Simulation summary

## zinc blende GaAs (space group F-43m), Si–Te defect pair (SiAs–TeAs), charge 0, atom: Te with 4 Ga at 2.66 to 2.71 Å, part of the defect
PBEsol ΔSCF on r²SCAN geometries results
remark: such values missed their lab check, which had only other elements; one k-point can split like atoms by about 0.3 eV
Te 3d core-level binding energy shift relative to substitutional Te on the As site in charge state +1: -0.26 eV